Computed values

r²SCAN predicts that In₃AgPt₂La₃ [P-62m, No. 189] has a bandgap calculated with spin–orbit coupling (SOC) of 0.00 eV.

HSE predicts that SnAuF [C2, No. 5] has a bandgap calculated with spin–orbit coupling (SOC) of 0.00 eV.